First-principles data

When an O atom (bonded to 2 In, 1 Ga and 1 Zn; 3.03 Å from the defect) at an O vacancy holding one H (charge +1; as H on metal; the missing O was bonded to 1 In, 1 Ga and 1 Zn; nearest metals Ga at 1.7 Å, Zn at 2.0 Å, In at 2.3 Å, Ga at 2.8 Å and Ga at 3.3 Å) in low-density a-InGaZnO₄ (ρ = 5.53 g/cm³) is calculated with LAK on r²SCAN geometries (remark: such values missed their lab check; a learned potential made the glass; includes a lasting rearrangement of the glass), the quadrupole coupling C_Q of ¹⁷O is -1.71 MHz.

We ran RPBE on rescaled rev-vdW-DF2 geometries on the NiAl(110) slab with one Ag atom substituted at the Ni site 4.2 Å below its Al/Ni-terminated surface (remark: the same calculation in rev-vdW-DF2 missed its lab check on pure metals) and found that its substitution energy (Ag taken from solid Ag, Ni returned to ferromagnetic solid Ni) is 1.72 eV.

When an O atom (neighbours Zn at 1.82 Å (which has 3 O), Zn at 1.86 Å (4 O), Zn at 1.97 Å (4 O); 3.28 Å from the defect) at an O vacancy (charge 0; the missing O was bonded to 2 Ga and 2 Zn; nearest metals Ga at 1.4 Å, Ga at 1.6 Å, Zn at 2.3 Å, Zn at 2.8 Å and Zn at 2.9 Å) in non-crystalline Ga-Zn oxide of metal composition Ga:Zn = 1:1 is calculated with HSE06 on r²SCAN geometries (remark: such values missed their lab check; a learned potential made the glass; the sign means little, as η is near 1), the quadrupole coupling C_Q of ¹⁷O is 4.22 MHz and the field-gradient asymmetry η is 0.84.

We ran LAK on r²SCAN geometries on a Zn atom (bonded to 4 O; 3.41 Å from the defect) at an O vacancy holding two H (charge +2; as one H on metal and a hydroxyl; the missing O was bonded to 2 In and 1 Ga; nearest metals In at 2.1 Å, In at 2.4 Å, Ga at 2.4 Å, Ga at 3.2 Å and Zn at 3.5 Å) in amorphous phase of In-Ga-Zn-O with 3:1:2 cation stoichiometry (remark: such values missed their lab check; a learned potential made the glass) and found that its quadrupole coupling C_Q of ⁶⁷Zn is 27.6 MHz.

When an adatom of silicon on the Si-terminated (011) facet of RhSi in the MnP structure (unreconstructed, termination with the lowest surface energy) is calculated with RPBE (remark: the same calculation in r2SCAN missed its lab check on pure metals' adatoms), the migration barrier (along [100]) is 1.23 eV, the activation energy of diffusion, formation plus migration (along [100], stoichiometric crystal at 300 °C) is 1.68 eV, the migration barrier (across [100]) is 0.70 eV and the activation energy of diffusion, formation plus migration (across [100], stoichiometric crystal at 300 °C) is 1.16 eV.

We ran HSE06-D3(BJ)//r²SCAN+rVV10 on the reaction HfCl4* → Hf vacancy + HfCl4(g) at a top Hf atom (originally bonded to 6 F) on (100) HfF₄ surface (simulation cell with a 1.52 nm² cross-section parallel to the surface) (remark: not checked against measurements; a state may be metastable) and found that its desorption energy of the etch product is 2.12 eV.

We ran DFT (r2SCAN) on an H atom (neighbours Ga at 1.59 Å (which has 3 O), In at 2.17 Å (5 O); nearest O at 2.72 and 2.76 Å) at an O vacancy holding one H (charge +1; as H on metal; the missing O was bonded to 2 In, 1 Ga and 1 Zn; nearest metals Ga at 1.9 Å, In at 2.4 Å, In at 2.5 Å, Zn at 2.6 Å and In at 3.4 Å) in amorphous phase of In-Ga-Zn-O with 3:1:1 cation stoichiometry (remark: such values missed their lab check, which had only other elements; a learned potential made the glass) and found that its quadrupole coupling C_Q of ²H is 0.082 MHz and its field-gradient asymmetry η is 0.04.

We ran r²SCAN ΔSCF on r²SCAN+rVV10 geometries on a C atom (bonded to 2 H, O and C) of intact adsorbed EtOH on bare Si(100) p(2×2) surface with tilted dimers (θ = 0.85 nm⁻²) (remark: not checked against measurements; less sure, as electrons probably drifted into a level that the hole pulls down) and found that its core-level C 1s binding-energy shift (relative to C bonded to 2 H, O and C in gaseous EtOH) is -0.03 eV and its final-state (screening) part of the C 1s shift (relative to C bonded to 2 H, O and C in gaseous EtOH) is -2.22 eV.

We ran collision theory for hard spheres 5 Å across on the gas-phase ligand exchange Al(N(CH3)2)3 + BH3 → AlH(N(CH3)2)2 + BH2N(CH3)2 (remark: not checked against measurements; no saddle was found, and the real rate may be far lower; the pair may be trapped as a complex) and found that its log10 of an upper bound on the rate constant in cm³ molecule⁻¹ s⁻¹ (100 °C, high-pressure limit) is -9.2, its log10 of an upper bound on the rate constant in cm³ molecule⁻¹ s⁻¹ (200 °C, high-pressure limit) is -9.2, its log10 of an upper bound on the rate constant in cm³ molecule⁻¹ s⁻¹ (300 °C, high-pressure limit) is -9.1 and its log10 of an upper bound on the rate constant in cm³ molecule⁻¹ s⁻¹ (400 °C, high-pressure limit) is -9.1.

When interstitial H near the interfaces of Hf₀.₅Zr₀.₅O₂ on an interfacial SiO₂ layer on Si(001) (2.8 Å into the amorphous SiO2 from interface 3, the second interface of SiO2 with Hf0.5Zr0.5O2, bonded to 1 O at charge +1, bonded to 1 Hf at charge -1) is calculated with hybrid DFT (HSE06) (remark: one site in one model; shallow levels aren't counted), the stable charge with the Fermi level at the VBM of Si is 1 e and the stable charge with the Fermi level at the CBM of Si is -1 e.

When the step c-[CH(SiI₂)CHCHCHCH](ad) → c-[CH(SiI)CHCHCHCH](ad) + I(ad) on the Si-terminated (112) facet of tetragonal-phase MoSi₂ is calculated with r²SCAN+rVV10//rev-vdW-DF2 (remark: the same calculation in rev-vdW-DF2 missed its lab check; the surface itself rearranges), the activation barrier from the adsorbed reactant is 0.51 eV.

When the transition state of the gas-phase ligand exchange MoH2Cp2 + Al(CH3)3 → MoH(CH3)Cp2 + AlH(CH3)2 (singlet pathway) is calculated with ωB97X-D3(BJ), the Mo-H distance (breaking bond) is 2.55 Å, the Mo-H Mayer bond order (breaking bond) is 0.22, the Al-C distance (breaking bond) is 2.06 Å, the Al-C Mayer bond order (breaking bond) is 0.79, the Mo-C distance (forming bond) is 2.93 Å and the Mo-C Mayer bond order (forming bond) is 0.28.

When AlCl3 adsorbed on a full inhibitor layer of butanethiol (bound by BuSH → C4H9S* + ½ H2; 5.7 per nm²) on bare Ru(0001) surface (cell footprint 1.57 nm²) is calculated with transition-state theory on r²SCAN+rVV10 (remark: not checked against measurements; with estimated vibrations), the Arrhenius activation energy of molecular desorption (250 °C) is 0.45 eV, the log10 of the prefactor of molecular desorption in s⁻¹ (250 °C) is 17.1, the log10 of the rate constant of molecular desorption in s⁻¹ (150 °C) is 11.7 and the log10 of the rate constant of molecular desorption in s⁻¹ (250 °C) is 12.7.

We ran HSE06-D3(BJ) on r²SCAN+rVV10 geometries on one H2O molecule on free-standing monolayer h-BN with a divacancy (in its physisorption well) (remark: the molecule can also react with the sheet) and found that its computed gap between the filled and empty levels at Γ (in a periodic sheet of 70 atoms) is 3.17 eV.

When the reaction of H₃O⁺(aq) with the SiO₂ model cluster Si(OSiH₃)F₂-OSiH₃ that hydrolyzes the Si–O bond (1 M etchant, 3 more waters treated explicitly, associative channel) is calculated with ωB97M-V/SMD//B3LYP-D4 (remark: this method missed its lab check; probably too high, as the hydronium must stay beside the bond), the Gibbs energy of the reactant complex relative to the separated reactants (25 °C) is 39.8 kJ/mol, the Gibbs energy of the first transition state relative to the separated reactants (Si-O forms, 25 °C) is 72.1 kJ/mol, the Gibbs energy of the first intermediate relative to the separated reactants (adduct, 25 °C) is 68.2 kJ/mol, the Gibbs energy of the second transition state relative to the separated reactants (H transfer, 25 °C) is 79.2 kJ/mol, the Gibbs energy of the second intermediate relative to the separated reactants (adduct, 25 °C) is 77.7 kJ/mol and the Gibbs energy of the third intermediate relative to the separated reactants (adduct, 25 °C) is 77.4 kJ/mol.

We ran LAK on r²SCAN geometries on a Zn atom (bonded to 4 O; 3.85 Å from the defect) at an O vacancy holding one H (charge +1; as H on metal; the missing O was bonded to 2 Ga and 1 Zn; nearest metals Zn at 1.9 Å, Ga at 1.9 Å, Ga at 1.9 Å, Ga at 3.2 Å and Ga at 3.4 Å) in amorphous phase of In-Ga-Zn-O with 1:1:4 cation stoichiometry (remark: such values missed their lab check; a learned potential made the glass) and found that its quadrupole coupling C_Q of ⁶⁷Zn is 18.0 MHz.

When the reactant complex of the gas-phase abstraction Ru(C2H5)Cp(CO)2 + OH → Ru(CH3CH)Cp(CO)2 + H2O (S = 1/2) is calculated with ωB97X-D3(BJ), the C-H distance (bond that the reaction breaks) is 1.11 Å, the C-H Mayer bond order (bond that the reaction breaks) is 0.92, the O-H distance (bond that the reaction forms) is 2.74 Å and the O-H Mayer bond order (bond that the reaction forms) is 0.00.

When the Zr_Si defect in β-silicon nitride (P6₃/m) (charge -1, spin 1/2, about Cs symmetry, nucleus: Si with 4 N at 1.72 to 1.76 Å, 3.58 Å from the atom with the most spin, mean of 2 alike) is calculated with PBEsol on HSE06 geometries (remark: the isotropic part lacks core polarization), the isotropic ²⁹Si hyperfine coupling a is -6.61 MHz and the axial ²⁹Si hyperfine coupling b (A∥ = a + 2b) is -0.55 MHz.

When Ge_Mo in Mo₃Si(110) (Si-terminated, site depth 2.4 Å) is calculated with rev-vdW-DF2 (remark: this method missed its lab check on pure metals), the substitution energy (Ge taken from solid Ge, Mo returned to solid Mo) is 1.71 eV and the segregation energy (from the like site 4.1 Å deep, negative if this site is favored) is 0.02 eV.

When CNCO* dissociation into CN* and CO* on Co(0001) is calculated with optB88-vdW//rev-vdW-DF2 (remark: not checked against measurements), the reaction energy (each species adsorbed separately) is -1.07 eV.

We ran DFT-PBEsol on monoclinic (P21/c) HfO2 with Tb on 12.5% of the cation sites and compensating vacancies on 3.12% of the O sites (stress-free, one quasi-random Hf28Tb4O62 cell) and found that its mean static permittivity (at fixed strain) is 18.2, its lowest principal static permittivity (at fixed strain) is 15.7, its middle principal static permittivity (at fixed strain) is 18.6 and its highest principal static permittivity (at fixed strain) is 20.3.

When Al(C₂H₅)₂ adsorbate on Al₃Ta(110), Al-terminated is calculated with rev-vdW-DF2 (remark: this method missed its lab check), the formation energy (against Al(s), CH4(g) and H2(g)) is 2.11 eV.

When the non-polar Pbcn phase of HfO₂ with 6.25% of the cations replaced by Si (-3% biaxial strain relative to the polar phase's (001) plane, lowest-energy orientation for this phase, one Hf₃₀Si₂O₆₄ SQS cell) is calculated with r²SCAN+rVV10 (remark: not checked against measurements), the energy relative to the polar Pca21 film is -38.8 meV per formula unit.

When H₃PO₄ attack on SiH(OH)₂–OSiH₃ (molecular model of hydridosilsesquioxane) in water with cleavage of the Si–O bond (1 M etchant, 3 more waters treated explicitly, associative channel) is calculated with r²SCAN-D4/SMD//B3LYP-D4 (remark: this method missed its lab check), the Gibbs energy barrier at 25 °C (largest rise from the reactants or any minimum reached first) is 66.6 kJ/mol and the log10 of the Eyring rate per bond in s⁻¹ (25 °C, 1 mol/L of etchant) is 1.1.

We ran DFT (r2SCAN) on Pt on Co's site in CoSi (P213) (remark: not checked against measurements) and found that its formation energy relative to that of Pt's most stable site (extreme Co-rich limit, where a native defect costs no energy) is 0.10 eV, its formation energy relative to that of Pt's most stable site (extreme Si-rich limit, where a native defect costs no energy) is 0.00 eV and its formation energy relative to that of Pt's most stable site (chemical potentials midway between their two extremes) is 0.00 eV.

When wurtzite ZnO with Mg on 66.7% of the cation sites (stress-free, one quasi-random Mg32Zn16O48 cell) is calculated with r²SCAN+rVV10, the mean Bader charge of Mg is 1.73 e, the mean Bader charge of Zn is 1.26 e and the mean Bader charge of O is -1.58 e.

When the Oᵢ defect in monoclinic zirconia (charge +1, spin 1/2, about C1 symmetry, nucleus: O with 1 O at 1.36 Å and 3 Zr at 2.19 to 2.79 Å, part of the defect and with the most spin) is calculated with DD-PBE0 on HSE06 geometries (remark: this charge is never the stable one; the sign means little, as η is near 1), the quadrupole coupling eQVzz/h of ¹⁷O is 14.3 MHz.

We ran r²SCAN+rVV10 on a C atom (in C6H18HfN3; bonded to 3 H and N; one of 6 alike) of the adsorbed product of the step O-H* + Hf(NMe2)4 → O-Hf(NMe2)3* + HNMe2 on TiN(111), with a full layer of O in the places of the next N, and H on one O in three (coverage 1.08 per nm²) (remark: an idealized termination; the product may have lower forms) and found that its bond length C-H is 1.10 Å, its bond length C-N is 1.45 Å and its height above the adsorbate-free surface's top heavy atom is 2.7 Å.

When one impact of a neutral 25 eV Ar atom on bare Cu(111) (incident along the normal, aimed at a point 0.1 Å from the middle of the widest gap between the top atoms, on a line that passes 1.36 Å from Cu at the top and 1.47 Å from Cu at the top, slab at 0 K, depths below the host's highest atom, negative above it) is calculated with r²SCAN molecular dynamics (remark: one trajectory, not a mean), the depth of the projectile (at 1.2 fs) is -3.72 Å, the depth of the projectile (at 7.1 fs) is -3.07 Å, the depth of the projectile (at 13 fs) is -2.42 Å, the depth of the projectile (at 19.1 fs) is -1.77 Å, the depth of the projectile (at 25.5 fs) is -1.13 Å and the depth of the projectile (at 30.1 fs) is -0.76 Å.

We ran rev-vdW-DF2 on interstitial Si inside the layer in free-standing monolayer 2H-WS2 (remark: the same atoms are lower as another defect; not checked against measurements) and found that its binding energy of the free neutral atom to the sheet (positive if bound) is -0.52 eV.

When the gas-phase reaction CI2 → CI + I is calculated with CCSD(T)//PBE0-D3(BJ), the bond dissociation enthalpy at 298 K is 195.5 kJ/mol.

We ran DFT (r2SCAN) on W self-diffusion along the Σ11 (113)[1-10] symmetric tilt grain boundary in bcc W (remark: this method missed its lab check) and found that its formation energy of the W vacancy is 1.82 eV and its formation energy of the W self-interstitial is 1.58 eV.